First-principles data

- V2WMoSi8 in P2/m, Bi substituting for Si (next to 1 Mo, 5 Si, 2 V and 2 W), 1 in 16: r2SCAN unit cell dimension a 6.402 Å, b-axis lattice constant 3.218 Å, c-axis lattice parameter 8.523 Å, average distance from the dopant site to its 10 nearest neighbors 2.745 Å, ΔV_atom/V_atom 4.331 %
- Ba3CaTa2O9 in P-3m1, niobium dopant on a tantalum site, site fraction 1/6: HSE06 unit cell dimension a 5.900 Å, c-axis lattice parameter 7.297 Å, average distance from the dopant site to its 6 nearest neighbors 2.007 Å, ΔV_atom/V_atom -0.001 %
- Pd2Cu3Ga8 in Cmmm, silicon dopant on a gallium site (next to 4 Cu, 4 Ga and 2 Pd), site fraction 1/16: r2SCAN (remark: doubtful: the k-mesh, or the interpolation on it, may be too coarse) unit cell dimension a 8.110 Å, b-axis lattice constant 12.90 Å, c-axis lattice parameter 3.884 Å, average distance from the dopant site to its 10 nearest neighbors 2.602 Å
- KNa2P in Fm-3m: HSE06 unit cell dimension a 7.192 Å, crystallographic density Dx 2.072 g/cm3, mean nearest-neighbor separation 3.114 Å, shortest interatomic contact 3.114 Å
- stannite Cu2CdSiTe4 in I-42m, Pd substituting for Cd, 1 in 4: r2SCAN unit cell dimension a 6.130 Å, c-axis lattice parameter 11.72 Å, average distance from the dopant site to its 4 nearest neighbors 2.657 Å, ΔV_atom/V_atom -1.695 %
- In2Al2PSb3 in P-4m2: r2SCAN unit cell dimension a 4.387 Å, c-axis lattice parameter 12.41 Å
- B2 CoAl in Pm-3m: r2SCAN unit cell dimension a 2.821 Å, crystallographic density Dx 6.353 g/cm3, mean nearest-neighbor separation 2.443 Å, mean separation ⟨d⟩ between cobalt and its 8 closest neighbors 2.443 Å [expt.: a = 2.86 Å (CsCl type), density 6.04 g/cm³ (given as specific gravity)]
- SrLaIr4Ge4 in P4/mmm, As substituting for Ge (site 1 of 2), 1 in 16: r2SCAN unit cell dimension a 4.197 Å, c-axis lattice parameter 10.70 Å, average distance from the dopant site to its 5 nearest neighbors 2.523 Å, ΔV_atom/V_atom 0.037 %
- Fe3O4 in Amm2, copper dopant on an iron site (site 1 of 2), site fraction 1/18: r2SCAN unit cell dimension a 9.864 Å, b-axis lattice constant 2.791 Å, c-axis lattice parameter 9.788 Å, average distance from the dopant site to its 6 nearest neighbors 2.158 Å, ΔV_atom/V_atom 0.151 %
- MgZnSiO4 in C2/m: r2SCAN unit cell dimension a 10.32 Å, b-axis lattice constant 5.947 Å, c-axis lattice parameter 4.820 Å
- tetragonal AgGaS2, bismuth dopant on a gallium site, site fraction 1/8: r2SCAN unit cell dimension a 5.770 Å, c-axis lattice parameter 10.68 Å, average distance from the dopant site to its 4 nearest neighbors 2.678 Å, ΔV_atom/V_atom 3.408 %
- SrPd4In6 in I-42m, zinc dopant on a palladium site, site fraction 1/12: r2SCAN unit cell dimension a 7.047 Å, c-axis lattice parameter 9.980 Å, average distance from the dopant site to its 8 nearest neighbors 2.799 Å, ΔV_atom/V_atom 0.042 %
- MoGeSi in P4/mmm: r2SCAN unit cell dimension a 3.262 Å, c-axis lattice parameter 8.009 Å
- MgSnN2 in I-42d, gallium dopant on a tin site, site fraction 1/8: r2SCAN unit cell dimension a 4.795 Å, c-axis lattice parameter 9.557 Å, average distance from the dopant site to its 4 nearest neighbors 1.974 Å, ΔV_atom/V_atom -1.456 %
- La2ScAlO6 in R3: r2SCAN unit cell dimension a 5.518 Å, c-axis lattice parameter 15.24 Å
- Cd2STe in R3m: r2SCAN unit cell dimension a 4.394 Å, c-axis lattice parameter 21.62 Å, crystallographic density Dx 5.299 g/cm3, mean nearest-neighbor separation 2.623 Å, shortest interatomic contact 2.540 Å